Computed values

orthorhombic Lu6NiPdSn in Immm | r2SCAN | magnetic moment: 0.0 μB/atom
CrRuO4 in I41md | r2SCAN | magnetic moment: 0.4 μB/atom
orthorhombic Co2O(PO4) in Pnma | r²SCAN+U | magnetic moment: 0.0 μB/atom
tetragonal MnFeCo in P4/nmm | r2SCAN (remark: the magnetic order is undecided) | magnetic moment: 0.0 μB/atom